Calculated properties

RuOF₄* → RuF₄* + O* on Ru(0001) precovered with 23.6 B/nm² (lateral cell area: 1.02 nm²) was studied in RPBE//rev-vdW-DF2 (remark: the layer has a lower arrangement that the search missed; the surface itself rearranges; the layer rearranges into a higher form than its reference, and a lower one may exist; the search may have missed a lower arrangement of the layer; further bonds break past the saddle), where its saddle-point energy with respect to the gaseous reactant equals -3.61 eV. CH$_{3}$CH$_{2}$OH* dissociation to CH$_{3}$CH$_{2}$O* and H* on Ir(111) with 1.9 preadsorbed methylcyclopentadienyl groups per nm² (1.61 nm² cell) was studied in RPBE//rev-vdW-DF2 (remark: any barrier to entering the layer is left out), where its saddle-point energy with respect to the gaseous reactant equals 1.04 eV. the elementary step CH$_{3}$CH$_{2}$OH* → CH$_{2}$CH$_{2}$OH* + H* on O-covered Mo(110) with 10.7 preadsorbed O atoms per nm² (1.12 nm² cell) was studied in rev-vdW-DF2 (remark: this method missed its lab check on clean surfaces' barriers; the layer has a lower arrangement that the search missed; the layer rearranges into a higher form than its reference, and a lower one may exist; any barrier to entering the layer is left out), where its saddle-point energy with respect to the gaseous reactant equals -0.16 eV. Within RPBE//rev-vdW-DF2, the reaction Rh(CH2CHCHCH2)(Cp)* → Rh(CH2CHCHCH)(Cp)* + H* on Rh(111) precovered with 12.7 H per nm² (1.57 nm² cell) is found to have a saddle-point energy with respect to the gaseous reactant of 1.73 eV.